DFT results

With PBEsol ΔSCF on r²SCAN+rVV10 geometries, we obtain for a surface Y atom (bonded to 5 O, and to O of the adsorbate; 1.3 Å below the adsorbate-free surface's top heavy atom; one of 2 alike) beside the adsorbed product of the step O-H* + MoO2Cl2 → O-MoO2Cl* + HCl on hydroxyl-terminated bixbyite Y2O3(111) with 3.1 bridging OH groups per square nanometer (surface concentration Γ = 0.52 nm⁻²) (remark: its lab check passed, but had no case like this; the product may have lower forms; less sure for a transition metal in a compound) a core-level Y 3d5/2 binding-energy shift (relative to the substrate's own line) of 0.17 eV.